{"compound": "amorphous In-Ga-Zn oxide (In:Ga:Zn = 1:3:2)", "system": "O atom (neighbours Ga at 1.82 Å (which has 4 O), Zn at 1.94 Å (4 O), Zn at 1.98 Å (4 O); 2.89 Å from the defect) at an O vacancy (charge +2; the missing O was bonded to 3 Ga; nearest metals Ga at 2.3 Å, Ga at 2.6 Å, Ga at 2.8 Å, Ga at 2.8 Å and Zn at 2.9 Å)", "method": "r2SCAN with a full core hole", "remark": "such values missed their lab check; a learned potential made the glass", "O K-edge NEXAFS onset shift referenced to the same atom without the defect [eV]": -0.03, "ΔE_centroid (O K-edge XAS, relative to the same atom without the defect) [eV]": -0.19}
{"compound": "h-BN-like Zn0.67Mg0.33O with 4.17% Y and 2.08% compensating vacancies on the cation sublattice, constrained to be planar", "system": "cell and ions relaxed to zero stress, single Zn29Mg16Y2O48 SQS cell", "method": "r2SCAN+rVV10", "effective coordination number (ECN) of Zn": 4.6, "mean bond length around Zn [Å]": 2.036, "effective coordination number (ECN) of Mg": 4.7, "mean bond length around Mg [Å]": 2.029, "effective coordination number (ECN) of Y": 4.8, "mean bond length around Y [Å]": 2.178}